- K4Ac3NpTe8 [R-3m]: r2SCAN+rVV10 electrons per atom (filled shells, K 3p) 6.0, band centre from the valence band top (filled shells, K 3p) -13.87 eV, electrons per atom (filled shells, Ac 6d) 1.9, electrons per atom (filled shells, Ac 5f) 0.4, band centre from the valence band top (filled shells, Ac 5f) -2.37 eV, electrons per atom (filled shells, Np 6d) 1.9
- C18H12N2O4 [C2/c]: r2SCAN+rVV10 electrons per atom (filled shells, N 2p) 1.8, band centre from the valence band top (filled shells, N 2p) -7.87 eV
- Te4 Ti1 V1 [C2/m]: r2SCAN+rVV10 electrons per atom (filled shells, Ti 3d) 2.8, band centre from the Fermi level (filled shells, Ti 3d) -2.26 eV, electrons per atom (filled shells, V 3d) 3.8, band centre from the Fermi level (filled shells, V 3d) -1.74 eV, electrons per atom (filled shells, Te 5s) 1.8, band centre from the Fermi level (filled shells, Te 5s) -11.12 eV
- As2 Ba2 Sn1 [P2_1/c]: r2SCAN+rVV10 electrons per atom (filled shells, Ba 5p) 6.0, band centre from the valence band top (filled shells, Ba 5p) -13.28 eV, electrons per atom (filled shells, Sn 5s) 1.5, band centre from the valence band top (filled shells, Sn 5s) -7.25 eV, electrons per atom (filled shells, Sn 5p) 2.7, electrons per atom (filled shells, As 4s) 1.7
- As4 Ba2 Fe2 O11 [I4/mcm]: r2SCAN+U electrons per atom (filled shells, As 4p) 1.8, band centre from the valence band top (filled shells, As 4p) -3.73 eV, electrons per atom (filled shells, O 2p) 5.1, band centre from the valence band top (filled shells, O 2p) -2.85 eV
- Ga4 Pd2 Zr3 [C2/m]: r2SCAN electrons per atom (filled shells, Ga 4p) 2.3, band centre from the Fermi level (filled shells, Ga 4p) -3.07 eV
- Ce2Rh2Tl [P4/mbm]: r2SCAN electrons per atom (filled shells, Ce 5d) 2.3, band centre from the Fermi level (filled shells, Ce 5d) -2.45 eV, electrons per atom (filled shells, Ce 4f) 1.1, band centre from the Fermi level (filled shells, Ce 4f) -0.97 eV, electrons per atom (filled shells, Rh 4d) 8.3, band centre from the Fermi level (filled shells, Rh 4d) -2.57 eV
- Al3 Pt4 Sn1 Sr2 [P-4m2]: r2SCAN electrons per atom (filled shells, Sn 5p) 2.9, band centre from the Fermi level (filled shells, Sn 5p) -3.47 eV
- Y2NiGe4 [Amm2]: r2SCAN electrons per atom (filled shells, Ge 4p) 2.8, band centre from the Fermi level (filled shells, Ge 4p) -3.14 eV
- Ni1 O3 Pd1 [Imm2]: r2SCAN+U electrons per atom (filled shells, Ni 3d) 8.2, band centre from the Fermi level (filled shells, Ni 3d) -3.18 eV, electrons per atom (filled shells, Pd 4d) 7.9, band centre from the Fermi level (filled shells, Pd 4d) -4.24 eV, electrons per atom (filled shells, O 2p) 4.9, band centre from the Fermi level (filled shells, O 2p) -3.82 eV
- C5H11CuNO7S [P21]: r2SCAN+rVV10 electrons per atom (filled shells, N 2p) 3.7, band centre from the valence band top (filled shells, N 2p) -5.92 eV, electrons per atom (filled shells, H 1s) 0.5, band centre from the valence band top (filled shells, H 1s) -7.05 eV, electrons per atom (filled shells, Cu 3d) 9.2, band centre from the valence band top (filled shells, Cu 3d) -2.07 eV
- Au1 Pd6 Sb1 Sr2 [C2/m]: r2SCAN electrons per atom (filled shells, Pd 4d) 9.5, band centre from the Fermi level (filled shells, Pd 4d) -2.57 eV, electrons per atom (filled shells, Au 5d) 9.7, band centre from the Fermi level (filled shells, Au 5d) -4.32 eV, electrons per atom (filled shells, Sb 5s) 1.6, band centre from the Fermi level (filled shells, Sb 5s) -10.21 eV